transition-state theory on r2SCAN+rVV10 gives the etch step *Cu + *H → CuH(g) (the Cu is an adatom, and takes H from the terrace) on Cu(111) with a terrace H density of 1.1 per nm² (0.88 nm² cell) (remark: not checked against measurements; a higher saddle may lie on the way; the products lie above the transition state) a log10 of the rate coefficient for barrier crossing in s⁻¹ at 25 °C of 8.9, a log10 of the rate coefficient for barrier crossing in s⁻¹ at 250 °C of 10.4 and a log10 of the rate coefficient for barrier crossing in s⁻¹ at 600 °C of 11.2.
HSE06 on r2SCAN geometries gives an O atom (bonded to 3 Ga; 3.47 Å from the defect) at an O vacancy (charge 0; the missing O was bonded to 3 Ga; nearest metals Ga at 1.5 Å, Ga at 1.7 Å, Ga at 2.0 Å, Ga at 2.8 Å and Ga at 3.1 Å) in amorphous Ga2O3 (a-Ga2O3) (remark: such values missed their lab check; a learned potential made the glass) an electric quadrupole coupling constant C_Q of the O-17 nucleus of -4.52 MHz.
r2SCAN with a full core hole gives an O atom (neighbours Ga at 1.87 Å (which has 4 O), Ga at 1.96 Å (5 O), Ga at 2.02 Å (6 O), In at 2.21 Å (6 O)) in amorphous InGaZnO4 (a-InGaZnO4) (defect-free, quenched sample 4, 1 eV broadening, energy scale calibrated to ZnO's measured peak) (remark: not checked against measurements; a learned potential made the glass) a σ_peak (O K-edge absorption, 1st of 2 peaks) of 1.08 Mb and an absolute height of the 2nd of 2 peaks in the oxygen K-edge absorption spectrum of 0.89 Mb.
DFT (r2SCAN) predicts that Al on Si's site with added H near the interface of nitrided SiO2 on the polar faces of 4H-SiC (3.1 Å into the 4H-SiC from interface 1, the Si face, (0001), of 4H-SiC against nitrided SiO2) (remark: one site in one model; not checked against measurements) has an energy released on capture of an isolated hydrogen atom from vacuum (E_F − E_V = 0 in 4H-SiC) of 3.02 eV, an energy gain on capture of a neutral H atom from vacuum (Fermi level at the centre of the 4H-SiC gap, positive if exothermic) of 1.72 eV and a hydrogen binding energy referenced to the isolated atom in the n-type limit (Fermi energy at the CBM of 4H-SiC, positive if favorable) of 0.41 eV.
rev-vdW-DF2//r2SCAN+rVV10 gives the reaction O-H* + (O)2HfCl2* → (O)3HfCl* + HCl (later ligand exchange; following O-H* + HfCl4 → O-HfCl3* + HCl and then O-H* + O-HfCl3* → (O)2HfCl2* + HCl; the grafted Hf is bonded to two O and two OH of the surface) on hydroxylated α-Al2O3(0001), with 15.3 bridging OH per nm² (1.37 nm² cell) (remark: not checked against measurements) a reaction energy including product desorption of 1.14 eV, a reaction energy to the separated products at the best site found of 1.08 eV, a reaction energy to the adsorbed products, before desorption of 0.87 eV and an energy cost of desorbing the gaseous product from the surface of 0.28 eV.
hybrid DFT (HSE06) gives Mg on C's site in C [Fd-3m] (charge +1, spin 3/2, about Td symmetry, nucleus: C with 4 C at 1.52 to 1.54 Å, 3.69 Å from the atom with the most spin, mean of 12 alike) a ¹³C hyperfine tensor eigenvalue with the smallest absolute value of 1.23 MHz, an intermediate-magnitude principal value of the ¹³C hyperfine tensor of 1.36 MHz, a principal ¹³C hyperfine coupling constant of largest magnitude of 3.01 MHz and a core-polarization contribution to the ¹³C isotropic hyperfine coupling constant of -0.43 MHz.
DD-RSH-CAM predicts that interstitial Ar in rutile TiO2 [P42/mnm] has a d_min(Ar–O), q = 0 of 2.36 Å.
transition-state theory on HSE06-D3(BJ)//r2SCAN+rVV10 gives the etch step (*O)3Si(OCH3) + HF(g) → (*O)2SiF(OCH3) + *OH (HF breaking the Si-O back bond) on single-silanol-terminated (101) surface of α-cristobalite SiO2 with a hydroxyl density of 4.9 nm⁻² (1.63 nm² cell) (remark: r2SCAN+rVV10 missed its lab check on barriers) a log10(r/s⁻¹) for barrier crossing per vacant site from the gas at 1 Torr and 250 °C of -7.1, a log10(r/s⁻¹) for barrier crossing per vacant site from the gas at 1 Torr and 600 °C of -3.3, a log10 of the rate constant in s⁻¹ for reaction from the adsorbed state at 25 °C of -15.3, a log10 of the rate constant in s⁻¹ for reaction from the adsorbed state at 250 °C of -3.3 and a log10 of the rate constant in s⁻¹ for reaction from the adsorbed state at 600 °C of 3.1.
rev-vdW-DF2//r2SCAN+rVV10 predicts that the reaction Mo(CO)6 → Mo(CO)5* + CO* at a full inhibitor layer of 1-octanethiol (bound by OctSH → C8H17S* + ½ H2; 5.9 per nm²), less one molecule per cell, on Mo(110) (clean surface) (1.54 nm² cell) (remark: not checked against measurements; the reference layer relaxed to a lower form; the top may be a constrained point on the way into the layer) has an apparent activation energy relative to the separated reactants of 3.94 eV and a ΔE_TS, inhibited minus uninhibited surface, each at its best site of 8.56 eV.
rev-vdW-DF2 gives HfF4 adsorbed on TiN(111) terminated by a complete O layer on the sites of the next N layer (coverage 1.08 per nm², reacted: split into HfF3 (on O and Ti) and F (on Ti), 1 Hf-F bond opened) (remark: not checked against measurements; an idealized termination; other products may be lower) an adsorption energy of the reacted state relative to the gas-phase molecule (negative if exothermic) of -1.38 eV.
DFT (r2SCAN) gives Ni_i in amorphous Ni60Nb40 (relaxed from the largest voids, mean over sites) (remark: not checked against measurements; a learned potential made the glass; other atoms move most in some hops) an E_sol at the saddle point of the easiest hop, referenced to bulk Ni of 1.43 eV.
LAK on r2SCAN geometries predicts that an O atom (bonded to 4 In at 2.13 to 2.38 Å) in amorphous In-Zn oxide (In:Zn = 2:1) (defect-free, quenched sample 2) (remark: such values missed their lab check; a learned potential made the glass) has an electric quadrupole coupling constant C_Q of the O-17 nucleus of 1.70 MHz.
r2SCAN+rVV10 predicts that wurtzite Zn0.67Mg0.33O with Hf on 2.08% of the cation sites and compensating vacancies on 2.08% of the cation sites (stress-free, one quasi-random Zn30Mg16HfO48 cell) has a mean net Bader charge of Zn of 1.28 e, a mean net Bader charge of Mg of 1.74 e, a mean net Bader charge of Hf of 2.61 e and a mean net Bader charge of O of -1.43 e.
ωB97M-V/C-PCM//B3LYP-D4 gives the aqueous cleavage of the Si-O bond of Si(OH)3-OAl(OH)3⁻ (a cluster model of a silicate of Al) by water (helped by H3PO4) (3 further explicit waters, etchant at 1 mol/L, associative path) (remark: this method missed its lab check; includes the metal's uptake of water; the metal may hold too few waters; forms with a further bridge, which can be much lower, were left out) a Gibbs energy change ΔG for forming the prereaction complex from the separated reactants at 25 °C of -1.7 kJ/mol, a Gibbs free energy of the first transition state (Si-O bond formation) relative to the separated reactants at 25 °C of 67.4 kJ/mol, a G(first intermediate, adduct) − G(separated reactants) at 25 °C of 55.3 kJ/mol, a Gibbs free energy of the second intermediate (adduct) relative to the separated reactants at 25 °C of 52.9 kJ/mol, a ΔG(TS3, Si–O cleavage) vs. separated reactants at 25 °C of 52.6 kJ/mol and a ΔG_PC relative to isolated reactants (T = 25 °C) of -0.9 kJ/mol.
PBE0-D3(BJ)/SMD//B3LYP-D4 predicts that the aqueous cleavage of the Ti-N bond of Ti(OOH)(OH)2-NHTi(OH)3 (a cluster model of titanium nitride in peroxide) by acid hydrolysis with H3O⁺ (3 further explicit waters, etchant at 1 mol/L, hydrolysis) (remark: this method missed its lab check; the metal has fewer neighbors than in many solids, so may react far more easily than its film; the metal may hold too few waters; ωB97M-V's barriers on metals are below measured ones; forms with a further bridge, which can be much lower, were left out) has a ΔG‡ at 25 °C (maximum rise in G from the reactants or any prior minimum) of 32.0 kJ/mol and a log₁₀(k_TST/s⁻¹) per bond (25 °C, [etchant] = 1 M) of 7.2.
rev-vdW-DF2 predicts that AlClI2/γ-TiAl(110) (Al-terminated) has a shortest Al–Ti bond length between adsorbate and surface of 2.67 Å, a d_min(Al_ads-Al_surf) of 2.79 Å, a shortest Cl–Al bond length between adsorbate and surface of 2.37 Å, a shortest I–Al bond length between adsorbate and surface of 2.90 Å, a d(Al–Cl) in the adsorbate of 2.38 Å and a maximum Al-I bond length within the adsorbate of 2.73 Å.